First-principles data

formula; case; theory; remark; shortest Ti-Rh distance from the solute [Å]; Bader charge of the Ti solute [e]; Hirshfeld magnetic moment of the Ti solute [μB]; Voronoi volume of the Ti solute [Å³]
Ti-segregated Rh(111)/TiN(001) coincidence interface; optimal segregation site, A = 1.00 nm² per solute, coincidence lattice of 16:11 surface meshes, azimuthal rotation 4.3°, TiN strained by 2.4% and -0.8%; DFT (r2SCAN); an idealized interface, with no sites tried inside the TiN; 2.58; 1.56; 0.00; 13.9